[PET-OMat-S (machine-learned potential)] orthorhombic FeCoPtNi [Pmm2], (110) slab, d_slab = 8.4 Å: γ_surf = 1.8 J m-2
[MEAM (force field)] monoclinic Pd2Ni3 [C2/m], (001) slab, d_slab = 10.9 Å: γ_surf = 1.7 J m-2
[PET-OMat-S (machine-learned potential)] rock salt BaSe [Fm-3m], (001) slab, d_slab = 13.1 Å: γ_surf = 0.3 J m-2
[DFT (LDA)] hexagonal BaCuP [P6_3/mmc], (11-20) slab, d_slab = 6.1 Å: γ_surf = 0.9 J m-2
[SevenNet-l3i5 (machine-learned potential)] tetragonal MnCuZn2 [P4/mmm], (110) slab, d_slab = 5.8 Å: γ_surf = 1.2 J m-2
[DFT-PBE] monoclinic ZrO2, (010) slab, d_slab = 10.4 Å (remark: doubtful: it includes the strain energy of another functional's geometry): γ_surf = 2.3 J m-2; vs experimental value: ZrO2 (monoclinic, P21/c): mean surface energy 2.9 J/m² (surface enthalpy, hydrated surface, averaged over facets, calorimetry on nanoparticles)
[r2SCAN+rVV10] trigonal CdHg2SeTe2 [P3m1], (11-20) slab, d_slab = 9.2 Å (remark: doubtful: it includes the strain energy of another functional's geometry): γ_surf = 0.3 J m-2
[PW91] Pb3Se2Te [C2/m], (010) surface, 20.2 Å film (remark: doubtful: it includes the strain energy of another functional's geometry): γ_surf = 0.3 J m-2
[DFT-PBE] MgZrN2 [R-3m], (11-20) surface, 6.4 Å film: γ_surf = 2.2 J m-2
[PET-OMat-S (machine-learned potential)] Ga2AlAs3 [P3m1], (11-20) surface, 10.2 Å film: γ_surf = 0.6 J m-2
[MEAM (force field)] Ni, (311) slab, d_slab = 5.2 Å: γ_surf = 2.0 J m-2; vs experimental value: Ni (Fm-3m): mean surface energy 2.28 J/m² (crystal-vapor)
[DFT (LDA)] AuTlSe2 [I-4m2], (100) surface, 3.7 Å film (remark: doubtful: it includes the strain energy of another functional's geometry): γ_surf = 0.3 J m-2
[DFT-PBEsol] sinoite (Si2N2O), (010) slab, d_slab = 5.5 Å: γ_surf = 2.2 J m-2
[PET-OMAD-S (machine-learned potential)] theta-Al2O3, (100) slab, d_slab = 17.2 Å: γ_surf = 0.7 J m-2; vs experimental value: Al2O3 (phase not stated): mean surface energy 0.905 J/m² (polycrystal)
[RPBE] trigonal InY2AlN4 [P3m1], (11-20) slab, d_slab = 9.0 Å (remark: doubtful: it includes the strain energy of another functional's geometry): γ_surf = 0.8 J m-2
[DFT-PBEsol] α-Zr [P6_3/mmc], (10-10) slab, d_slab = 8.3 Å: γ_surf = 1.9 J m-2; vs experimental value: Zr (α (hcp), P63/mmc): mean surface energy 1.9 J/m²
[DFT-PBE] trigonal Rb2PdC2 [P-3m1], (11-20) slab, d_slab = 10.7 Å (remark: doubtful: it includes the strain energy of another functional's geometry): γ_surf = 0.3 J m-2
[DFT-PBEsol] rhombohedral Hg4ZnSeTe4 [R3m], (11-20) slab, d_slab = 6.7 Å: γ_surf = 0.2 J m-2
[MS2] zinc-blende GaP [F-43m], (110) surface, 9.6 Å film (remark: doubtful: it includes the strain energy of another functional's geometry): γ_surf = 0.9 J m-2; vs experimental value: surface energy 1.9 J/m² (zinc-blende, (110) face)
[DFT-PBEsol] Ge2N2O [Cmc21], (010) surface, 5.8 Å film: γ_surf = 1.6 J m-2
[MACE-MPA-0 (machine-learned potential)] hexagonal CoAg [P-6m2], (11-20) slab, d_slab = 9.3 Å: γ_surf = 0.7 J m-2
[DFT-PBE] W2Mo3 [C2/m], (100) surface, 19.2 Å film (remark: doubtful: it includes the strain energy of another functional's geometry): γ_surf = 3.1 J m-2
[SCAN] Na2MgSn [P63/mmc], (10-10) surface, 13.0 Å film (remark: doubtful: it includes the strain energy of another functional's geometry): γ_surf = 0.8 J m-2
[DFT-PBE] MoAl5 [P6322], (10-10) surface, 4.3 Å film: γ_surf = 1.8 J m-2